First-principles data

Task: estimate the LAK on r²SCAN geometries result for an O atom (bonded to 1 Ga and 2 Zn; 2.86 Å from the defect) at an O vacancy holding one H (charge -1; as H on metal; the missing O was bonded to 1 In, 1 Ga and 1 Zn; nearest metals Ga at 1.4 Å, In at 1.7 Å, Zn at 2.2 Å, Zn at 3.3 Å and In at 3.5 Å) in amorphous InGaZnO<sub>4</sub> (remark: such values missed their lab check; a learned potential made the glass; metals trap two of the electrons, and in HSE06 such forms are almost never as stable as charge +1).
Answer: nuclear quadrupole coupling constant C_Q of ¹⁷O 5.35 MHz